First-principles data

Q: What does PBEsol on HSE06 geometries give for a magnesium atom occupying an indium lattice site complexed with a nitrogen atom occupying an oxygen lattice site in bixbyite indium oxide (charge +2, spin 1, on the In site with 6 O at a mean 2.19 Å, about C1 symmetry, nucleus: In with 5 O at 2.07 to 2.19 Å, 3.07 Å from the atom with the most spin) (remark: the isotropic part lacks core polarization)?
A: The isotropic ¹¹⁵In hyperfine coupling a is -6.10 MHz and the axial ¹¹⁵In hyperfine coupling b (A∥ = a + 2b) is 0.70 MHz.